Computed values

| Compound | Symmetry | System | Method | Remark | Result |
|---|---|---|---|---|---|
| pristine Ru(0001) | - | band of the rock of CH3 bonded to Ru and Si (mixed with the rock of CH3 bonded to Si; the 3rd highest in wavenumber of 3 such; 3 modes per cell) at the reacting site after the step SiHMe3 → SiMe3* + H*, 1.0 nm² per periodic cell | rev-vdW-DF2 | not checked against measurements; the product may have lower forms | integrated IR absorption intensity per cell, polarised along the surface normal 6.2 km/mol |
| the reaction RuH(PF3)2* → RuH(PF3)* + PF3* on Ru/Si-terminated CsCl-type RuSi(110) precovered with 12.3 Si per nm² | - | 0.97 nm² cell | rev-vdW-DF2 | this method puts whole depositions too far uphill; the surface itself rearranges | reaction energy with each species adsorbed separately 0.35 eV |
| clean InAs(110) | - | S atom (in SH; bonded to H, and to In of the surface) of the adsorbed product of the step H2S → SH* + H* (H2S dissociates at a bond to H), 0.64 nm⁻² coverage | PBEsol ΔSCF on r2SCAN+rVV10 geometries | not checked against measurements; the product may have lower forms | S 2p3/2 CLS relative to S coordinated to 2 H in an isolated H2S molecule -4.13 eV |
| Hf-substituted R3m InGaZnO4 (Zn-site fraction 4%, dopant density 4.9×10²⁰ cm⁻³) | - | periodically doped crystal, Ga and Zn segregated by layer, neutral dopants, cell held at the pristine r2SCAN size and shape, no spin-orbit interaction | r2SCAN | the same calculation in HSE06 missed its lab check | conductivity effective mass along c (pristine host, rigid-band model, same electron density) 0.424 m0; optical mass tensor component normal to c for undoped host bands rigidly filled to the same electron density 0.411 m0 |
| amorphous In-Zn-O with In:Zn = 1:2 | - | O atom (bonded to 1 In and 3 Zn; 2.68 Å from the defect) at interstitial H (charge -1; as a hydroxyl; nearest metals Zn at 2.5 Å, Zn at 2.6 Å, Zn at 2.6 Å, In at 2.7 Å and In at 2.7 Å) | HSE06 on r2SCAN geometries | such values missed their lab check; a learned potential made the glass; it may ionize in a larger cell; metals trap two of the electrons, and in HSE06 such forms are almost never as stable as charge +1; includes a lasting rearrangement of the glass | ¹⁷O NMR quadrupolar coupling parameter C_Q 2.41 MHz |
| hydrolysis of the Si–Ge bond in the SiGe cluster model Si(GeH3)(OH)2-GeH3 by H2O in aqueous solution | - | associative route in pure H₂O, 3 explicit waters in addition to the reactants | ωB97M-V/C-PCM//B3LYP-D4 | this method missed its lab check; ωB97M-V's barriers for Ge and SiGe are far above those from measured etch rates | base-10 logarithm of the per-bond Eyring rate (s⁻¹) in neat water at 25 °C -0.8 |
| short-circuited Ru(0001)/ZrO2(111)/Ru(0001) capacitor with a polar Pca2_1 film | - | 6 cation planes thick, hcp Ru strained to fit the film, abrupt single-domain model, polarization counted from cubic fluorite, with 1 O removed for each outermost cation at its top interface, polarized away from the top interface | r2SCAN+rVV10 | the same calculation in HSE06 missed its lab check | electron barrier height for polarization directed away from the interface 1.41 eV; φBn at the interface where P points from the film into the electrode 1.81 eV; φBp at the interface where P points from the electrode into the film 2.95 eV; EF − EV at the interface that the polarisation points towards 2.56 eV |
| gas-phase ligand-exchange reaction TaI5 + TiCl4 → TaClI4 + TiCl3I | - | - | ωB97X-D3(BJ) | - | molar entropy of the transition structure for elementary step 2 of 2 on the singlet PES relative to the separated reactants (298 K, 1 bar) -184.5 J/(mol K); ΔE_ZPE (separated reactants → transition state of singlet step 2 of 2) 2.2 kJ mol⁻¹ |
| interstitial F in amorphous In-Ga-Zn oxide (In:Ga:Zn = 5:1:3) | - | mean over sites | DD-PBE0 | a learned potential made the glass; not checked against measurements; a lower hop is often missed; one hop doesn't show how mobile it is | minimum Ea for a single F hop (q = -1) 0.97 eV |
| N_O in amorphous Ga-Zn oxide (Ga:Zn = 5:1) | - | O site originally coordinated by three Ga atoms at 1.84, 1.86 and 2.01 Å | HSE06 | a learned potential made the glass; not checked against measurements, and a related check on crystals missed; a single hole may be bound too weakly; one site in one model; may include the glass's own relaxation | (0/-) CTL below the CBM 1.20 eV; (0/-) CTL above the VBM 2.37 eV |
| Ti2N | P42/mnm | S trapped at a vacancy of N, S next to 6 Ti, including the vacancy's formation, S taken from S2 gas, removed N referred to the pure element | r2SCAN | not checked against measurements | solution energy E_sol excluding zero-point energy 1.82 eV; zero-point-corrected energy of solution ΔE_sol 1.88 eV |
| silylation channel of the gas-phase IrCl(CO)3 + SiH2Cl2 reaction leading to Ir(SiHCl2)(CO)3 + HCl | - | - | transition-state theory with Eckart tunneling on ωB97M-V//ωB97X-D3(BJ) | not checked against measurements | log₁₀[k∞(100 °C)/(cm³ molec⁻¹ s⁻¹)] -21.4; log₁₀[k∞(200 °C)/(cm³ molec⁻¹ s⁻¹)] -20.0; log₁₀[k∞(300 °C)/(cm³ molec⁻¹ s⁻¹)] -19.1; log₁₀[k∞(400 °C)/(cm³ molec⁻¹ s⁻¹)] -18.4 |